formula	symmetry	case	method	quadrupole coupling constant CQ(²⁷Al) [MHz]	atomic spin population (Voronoi partitioning) [electrons]
wurtzite AlN	P63mc	Ge on Al's site next to Li on Al's site, charge 0, spin 1/2, about Cs symmetry, nucleus: Al with 4 N at 1.87 to 1.90 Å, 1.89 Å from the atom with the most spin	DD-PBE0 on HSE06 geometries	4.57	-0.001